Relaxed structures from a DFT study of the ligand transfer F* + GaCl3 → Cl* + GaFCl2, which hands Cl to a top Si atom (originally bonded to 3 O and 1 F) on α-cristobalite SiO2(101) with 4.9 F per nm²

They can include metastable forms and reference structures, such as a clean host or a free molecule. Learned potentials proposed many of the starting structures, and made any amorphous part.

A slab (Cl3F8GaH8O56Si32), relaxed in r2SCAN+rVV10 with the first 40 atoms held:
108
Lattice="12.8567 0 0 -2.0524 12.6918 0 0 0 25" pbc="T T F"
H 7.08 2.814 6
H 3.353 5.987 6
H -0.375 9.16 6
H 8.755 12.333 6
H 1.73 0.184 6.474
H 10.859 3.357 6.474
H 7.132 6.53 6.474
H 3.405 9.703 6.474
O 5.86 1.102 7.332
O 2.133 4.275 7.332
O 11.262 7.448 7.332
O 7.535 10.621 7.332
Si 6.589 2.542 7.355
Si 2.862 5.715 7.355
Si -0.866 8.888 7.355
Si 8.264 12.061 7.355
Si 2.254 0.295 7.843
O 9.267 0.518 7.774
Si 11.383 3.467 7.843
O 5.539 3.691 7.774
Si 7.656 6.64 7.843
O 1.812 6.864 7.774
Si 3.929 9.813 7.843
O 10.941 10.037 7.774
O 0 2.816 7.898
O 9.129 5.989 7.898
O 5.402 9.162 7.898
O 1.675 12.335 7.898
Si 5.232 0.017 8.345
O 2.383 1.84 8.29
Si 1.505 3.19 8.345
O 11.512 5.013 8.29
Si 10.634 6.363 8.345
O 7.785 8.186 8.29
Si 6.907 9.536 8.345
O 4.058 11.358 8.29
O 7.806 2.577 8.414
O 4.078 5.75 8.414
O 0.351 8.923 8.414
O 9.481 12.096 8.414
Si 9.104 1.718 8.848
Si 5.379 4.895 8.839
Si 1.649 8.064 8.847
Si 10.778 11.237 8.845
O 10.408 2.673 8.865
O 6.681 5.848 8.865
O 2.953 9.02 8.865
O -0.775 12.192 8.865
O 5.255 0.646 9.836
O 1.536 3.811 9.839
O 10.664 6.988 9.835
O 6.935 10.161 9.834
O 8.902 1.127 10.334
O 5.182 4.3 10.321
O 1.449 7.469 10.332
O 10.574 10.639 10.328
Si 4.706 0.329 11.319
O 0.212 2.087 11.285
Si 0.956 3.519 11.315
O 9.385 5.265 11.321
Si 10.116 6.706 11.326
O 5.646 8.437 11.311
Si 6.382 9.876 11.324
O 1.922 11.582 11.283
O -0.075 4.678 11.74
O 9.067 7.858 11.74
O 5.336 11.032 11.736
Si 9.502 1.268 11.831
O 3.632 1.459 11.757
Si 5.801 4.448 11.806
Si 2.06 7.604 11.825
Si -1.674 10.785 11.82
O 10.969 0.597 11.903
O 7.266 3.786 11.876
O 3.533 6.951 11.882
O -0.204 10.123 11.884
O 5.93 5.993 12.247
O -1.529 12.34 12.233
Si 12.48 0.978 12.298
O 9.657 2.818 12.254
Si 8.769 4.158 12.318
Si 5.038 7.329 12.313
O 2.193 9.155 12.259
Si 1.306 10.492 12.299
O 5.906 0.373 12.39
O 2.165 3.522 12.393
O 11.334 6.748 12.383
O 7.597 9.914 12.384
Si 3.501 2.716 12.748
O 8.513 0.494 12.834
O 4.797 3.643 12.772
Si -0.228 5.888 12.803
O 1.083 6.815 12.83
Si 8.901 9.066 12.801
O 10.201 10.012 12.831
Si 5.168 12.231 12.808
F 1.344 11.102 13.747
F 12.546 1.568 13.754
F 8.797 4.738 13.776
F 5.073 7.916 13.768
F 3.361 2.17 14.248
F -0.441 5.301 14.237
F 8.695 8.483 14.238
F 4.971 11.629 14.237
Cl 6.41 2.412 15.425
Cl 3.882 5.037 15.621
Ga 4.487 3.05 16.059
Cl 3.442 1.949 17.511
